Simulation summary

amorphous Si3N4 with 4.3 NH2 and 4.3 NH per nm², C atom (in C11H20O2; bonded to 3 H and C; one of 6 alike) of reacted 2,2,6,6-tetramethyl-3,5-heptanedione (enol) (inserted into a surface Si-N bond), coverage 0.43 per nm²
functional: HSE06 ΔSCF on r2SCAN+rVV10 geometries
remark: its lab check passed, but had no case like this; one small patch, and a learned potential made the glass; the surface is metastable, as it has a lower form; other products may be lower
core-level C 1s binding energy (from the vacuum level of the adsorbate-free surface, calibrated to one measured line): 288.63 eV